Calculated properties

1. a-InGaZnO4 (cooling rate 3 K/ps), O atom (of those within 4 Å) whose 1s level changes most at an O vacancy (charge +2): LAK with a full core hole on r²SCAN geometries (remark: such values missed their lab check; a learned potential made the glass; some sites aren't minima in HSE06; some sites include a lasting rearrangement of the glass) ⟨ΔE_centroid⟩ (O K-edge XAS, same atom with defect minus without, mean over 38 sites) -0.10 eV, shift in the center of gravity of the O K-edge absorption spectrum relative to the same atom in the defect-free structure, lowest value among 38 sites -0.56 eV, O K-edge XAS center-of-mass shift relative to the same atom with no defect (top of the range over 38 sites) 0.22 eV, variability (1 SD) of the shift in the intensity-weighted mean energy of the O K-edge absorption across 38 sites 0.19 eV, 4-site average of the K-edge NEXAFS centroid shift for O bonded to 2 In and 2 Ga, with respect to the same atom in the defect-free cell 0.02 eV, shift of the O K-edge absorption centroid relative to the same atom without the defect, mean over the 5 sites bonded to 2 In, 1 Ga and 1 Zn -0.15 eV
2. a-In–Ga–Zn–O with cation ratio In:Ga:Zn = 2:2:1, hydroxyl's O at interstitial H (charge +1): r²SCAN with half a core hole (remark: such values missed their lab check; a learned potential made the glass; some sites include a lasting rearrangement of the glass) 3-site average of the K-edge NEXAFS centroid shift for O bonded to 2 In and 1 Ga, with respect to the same atom in the defect-free cell 1.21 eV, 4-site average of the K-edge NEXAFS centroid shift for O bonded to 2 In and 1 Zn, with respect to the same atom in the defect-free cell 1.44 eV, per-atom defect-induced shift of the O K-edge centroid, averaged over the 4 O sites coordinated by 3 In 1.50 eV, 5-site average of the K-edge NEXAFS centroid shift for O bonded to 1 In and 1 Ga, with respect to the same atom in the defect-free cell 1.43 eV, shift of the O K-edge absorption centroid relative to the same atom without the defect, mean over the 4 sites bonded to 1 In, 1 Ga and 1 Zn 1.20 eV, 3-site average of the K-edge NEXAFS centroid shift for O bonded to 1 In and 1 Zn, with respect to the same atom in the defect-free cell 1.33 eV